First-principles data

At the r2SCAN level, the brownmillerite Sr<sub>2</sub>MnGaO<sub>5</sub>(010) surface shows an E<sub>surf</sub> of 1.20 J/m2.
At the r2SCAN level, the BaSrHfZrO<sub>6</sub>(210) surface in F-43m shows an E<sub>surf</sub> of 1.47 J/m2.